MACE-MPA-0 (machine-learned potential) gives Sc6O (#162) (remark: without LO-TO splitting) an ω_max(Γ) of 375 cm-1.
PET-OMat-S (machine-learned potential) predicts that Al5N2P2As (#160) (-2% [1-100] uniaxial strain) has a strain energy per atom of 2.244 meV per atom and a uniaxial stress (tension positive) of -2.158 GPa.
GLLB-SC predicts that B3N2As (#119) has a calculated smallest valence-to-conduction band gap at the same k-point of 1.768 eV.
optPBE-vdW predicts that HfZrSi2O8 (I-4) (+2.4% biaxial strain in the (001) plane, other dimensions held) has a calculated VBM–CBM gap of 4.01 eV.
DFT-HSE06 gives YTi2Ge2 (I4/mmm) a calculated VBM–CBM gap of 0.00 eV.
DFT-HSE06 predicts that Na2LiZr3Rh3Sn3 (#44) has a heat of formation of -0.69 eV/atom.
DFT-HSE06 gives BaMgOPo (P63mc) a cell parameter a of 4.449 Å, a unit-cell parameter c of 13.29 Å, a mass density of 5.635 g/cm^3, a mean nearest-neighbour distance of 2.328 Å, a minimum first-shell coordination distance d_min of O of 1.891 Å and a d_max from O to its first coordination shell of 1.891 Å.
DFT-r2SCAN gives RbNaTeBr4Cl2 (#5) (remark: without LO-TO splitting) an ω_max(Γ) of 248 cm-1.
DFT-HSE06 gives ordered Al0.5Ga0.5PTe3Se (#1) a calculated VBM–CBM gap of 1.11 eV.
GFN1-xTB (tight binding) predicts that CV2 (#164) (strained +1.8% in shear between [0001] and [1-100]) has a strain energy per atom of 0.510 meV per atom and a shear stress of 0.864 GPa.
SevenNet-l3i5+D3(BJ) (machine-learned potential) gives ordered In0.8Ga0.2P0.4Sb0.6 (#160) (biaxially strained by -1% in the (0001) plane) a strain energy per atom of 1.561 meV per atom and a direction-averaged in-plane stress σip (positive for tension) of -0.848 GPa.
AM05 predicts that TiMo2VSi4 (#25) (remark: doubtful: it includes the strain energy of another functional's geometry) has a heat of formation of -0.43 eV/atom.